Simulation summary

With r2SCAN+rVV10, we obtain for interstitial Ti in arsenic selenide in C2/m (remark: the spin is unsure; a lower state may be missing; the guest may have taken a host atom's site; this charge state isn't settled) an on-site magnetic moment of Ti in the +3 charge state, integrated over the PAW sphere of 0.64 Bohr magnetons.